At the PBEsol level, rhombohedral Li2Nb2O3Te3 (R3, no. 146) shows a V/N of 18.2 Å^3/atom.

According to GW (G₀W₀@PBE), orthorhombic AuAlF4 (Cmmm, no. 65) (in the AgAlF4 lattice) has a computed band gap of 2.80 eV.

At the LDA level, a 2D sheet of SnBiGaTe4 shows a computed band gap of 0.00 eV.

At the PBE level, GeSiO4 (Cmmm) shows a unit cell dimension a of 6.144 Å, a b-axis lattice constant of 6.207 Å, a unit-cell parameter c of 2.809 Å, a calculated density of 5.106 g cm⁻³, an average nearest-neighbor distance of 1.829 Å and a minimum first-shell coordination distance d_min of O of 1.815 Å.

According to PBEsol, Zn2SiGeN4 (Pc) (-1% biaxial strain in the (001) plane) has a longest Zn–neighbour distance in the first coordination sphere of 2.046 Å and a perpendicular strain ε⊥ along the (001) normal of 0.742 %.

At the LDA level, monoclinic TaSbO5 (Pm, no. 6) (at p = 12 GPa) shows a unit cell dimension a of 3.684 Å, a b-axis lattice constant of 3.636 Å and a calculated density of 7.750 g cm⁻³.

At the PBE level, orthorhombic Fe2PtNi5 (Pmmm, no. 47) shows a computed band gap of 0.00 eV.

According to PBEsol, tetragonal LaLuAl2O6 (I-42m, no. 121) (+3% isotropic strain within the (001) plane) has a computed direct band gap of 4.048 eV.

At the vdW-DF2 level, B1 indium nitride shows a Voigt–Reuss–Hill shear modulus of 74.01 GPa, a Young's modulus (Voigt–Reuss–Hill average) of 180.2 GPa, a second-order elastic constant C11 of 175.6 GPa, a second-order elastic constant C12 of 71.51 GPa, a second-order elastic constant C44 of 93.72 GPa and a Hill-averaged Poisson ratio of 0.217.

At the HSE06 level, ScIn2GaO6 (R3) shows a computed band gap of 3.76 eV.

At the r2SCAN+D3(BJ) level, monoclinic ordered GeS0.25Se1.75 (C2, no. 5) (+1.5% isotropic strain within the (010) plane) (remark: doubtful) shows a directional harmonic mean hole mass ⟨1/mh*⟩⁻¹ of 0.550 m_e.

At the PBE level, L12 Pd3Fe (Pm-3m, no. 221) shows a unit cell dimension a of 3.887 Å, a calculated density of 10.61 g cm⁻³, an average nearest-neighbor distance of 2.749 Å and a minimum nearest-neighbour distance for Pd of 2.749 Å. Experimentally, it has a = 3.84 Å (L1_2 (AuCu3 type)).